Calculated properties

## chalcopyrite silver indium sulfide [I-42d]
the relaxation of a second structure type (r²SCAN+rVV10) results
calculated change in the Kohn–Sham gap on adopting the α-NaFeO2 structure type: -0.44 eV
volume change on transformation to the α-NaFeO2-type structure: -19.0 %